1. RbNaTeCl6 in P312, #149: AK13 calculated energy band gap 3.61 eV
2. Zr6CN5 in P4/mmm, #123: WC D(E) averaged from about 0.4 eV below to about 0.4 eV above EF 0.300 states/eV per atom